Calculated properties

* hydroxylated (-111) face of monoclinic-phase HfO2 bearing 2.3 terminal and 2.3 bridging OH groups per square nanometer, surface Hf atom (bonded to 6 O, and to O of the adsorbate; 1.6 Å below the adsorbate-free surface's top heavy atom) beside the adsorbed product of the step O-Hf(NEtMe)3* + H2O → O-Hf(NEtMe)2(OH)* + HNEtMe (earlier: Hf(NEtMe)4 binds at O-H and loses NEtMe as HNEtMe), adsorption density 0.76 nm⁻²: HSE06 ΔSCF on r2SCAN+rVV10 geometries (remark: its lab check passed, but had no case like this; its calibration, in a metal, may not carry over; the product may have lower forms; less sure for a transition metal in a compound) binding energy Eb of the hafnium 4f7/2 level with respect to the vacuum level of the surface without adsorbates (calibrated to one measured line) 21.47 eV
* Al(CH3)2* + MoO2F2* → Al(CH3)2F* + MoO2F* on Mo(110): harmonic transition-state theory on rev-vdW-DF2 (remark: this method missed its lab check on barriers; a pose with a barely broken bond is lower; only an estimate, as no saddle converged) lg(k_rev/s⁻¹) at 300 °C, site-normalised, unit coverages 3.5
* gas-phase dissociation TaF5(SMe2) → TaF4(SMe2) + F: B2GP-PLYP-D3(BJ)//ωB97X-D3(BJ) (remark: not checked against measurements) bond strength (BDE, 0 K) 6.26 eV
* hydroxylated (-111) surface of monoclinic ZrO2, with 4.5 bridging OH groups per nm², reaction O-H* + MoO2Cl2 → O-MoO2Cl* + HCl at a full inhibitor layer of (dimethylamino)trimethylsilane (bound by SiMe3(NMe2) + H* → SiC3H9* + C2H7N; 3.0 per nm²), in-plane cell area 1.33 nm², pressure of the gas 10 Pa: transition-state theory on rev-vdW-DF2//r2SCAN+rVV10 (remark: not checked against measurements; from a constrained structure, not a true saddle; the top may be a constrained point on the way into the layer; with estimated vibrations) log10(k/s⁻¹) from the adsorbed state at 400 °C 1.6
* thermal ALD of Rh on Rh(211) from Rh(CH2CHCH2)(CO)2, then NH3, doses: 10 Pa for 2 s then 100 Pa for 10 s, with 5 s purges: a mean-field microkinetic model on RPBE//rev-vdW-DF2 (worse than guessing on published processes) (remark: this model missed its lab check; every site acts as a step edge in the model; the precursor already loosens a ligand as it lands; the model has no sink for the precursor's carbon, so any that stays limits growth; no sign that the precursor is stable) atomic layer deposition window, upper temperature (scanned 50–400 °C) 400 °C
* amorphous InGaZnO4 (cooled at 3 K/ps), Zn atom (bonded to 4 O; 2.81 Å from the defect) at interstitial H (charge -1; as a hydroxyl; nearest metals Ga at 2.4 Å, Zn at 2.5 Å, Ga at 2.5 Å, Zn at 2.7 Å and Zn at 2.8 Å): HSE06 on r2SCAN geometries (remark: such values missed their lab check; a learned potential made the glass; it may ionize in a larger cell; metals trap two of the electrons, and in HSE06 such forms are almost never as stable as charge +1; includes a lasting rearrangement of the glass) ⁶⁷Zn quadrupole coupling constant (C_Q) -21.0 MHz
* the gas-phase ion-pair formation e⁻ + GeH3F → GeH2F⁺ + H⁻ + e⁻: B2GP-PLYP-D3(BJ)//ωB97X-D3(BJ) (remark: not checked against measurements) 0 K thermochemical threshold energy 11.22 eV
* sapphire (Al2O3), C dopant on an Al site, C3-symmetric defect with net charge 0: DFT (r2SCAN) mean C–O distance (defect C to 3 O neighbours) 1.408 Å, total spin magnetic moment 1 Bohr magnetons
* free pair of neutral neon and arsenic atoms, head-on impact, CM-frame energies, lowest electronic state obtained: scalar-relativistic PBE0 (remark: not checked against measurements) apsis of the collision at 1 eV 2.190 Å, apsis of the collision at 3 eV 1.810 Å, apsis of the collision at 10 eV 1.380 Å, apsis of the collision at 30 eV 1.114 Å, apsis of the collision at 100 eV 0.868 Å, apsis of the collision at 300 eV 0.653 Å
* monoclinic (P21/c) HfO2 with Al on 12.5% of the cation sites and compensating vacancies on 3.12% of the O sites, with the dopants filling adjacent cation planes in turn, normal to the polar phase's a axis, relaxed lattice, Hf28Al4O62 simulation cell: hybrid DFT (HSE06) (remark: not checked against measurements) pseudocubic short-axis length 5.113 Å, median of the three pseudocubic lattice parameters 5.116 Å, longest pseudocubic lattice parameter 5.257 Å
* α-cristobalite SiO2(101) with 4.9 single silanols per nm², gain peak (mostly the O-H stretch of hydrogen-bonded OH bonded to Si) in the infrared difference spectrum (after less before, reacting groups only, field normal to the surface, 20 cm-1 line width) of the step O-H* + InMe3 → O-InMe2* + CH4, 1.6 nm² cell: r2SCAN+rVV10 (remark: not checked against measurements; the product may have lower forms) IR intensity gained per cell (single-line equivalent at equal height) 6.5 km/mol
* reaction Nb(CH3O)5(g) + 2 SiH3CH3(g) → NbSi2(s) + 5 HCHO(g) + 9/2 H2(g) + 2 CH4(g): rev-vdW-DF2 (remark: this method missed its lab check, putting depositions too far uphill) electronic contribution to the reaction energy 6.64 eV, reaction free energy at 200 °C with each gas at 1 bar 0.62 eV, reaction free energy at 300 °C with each gas at 1 bar -0.43 eV, reaction free energy at 400 °C with each gas at 1 bar -1.48 eV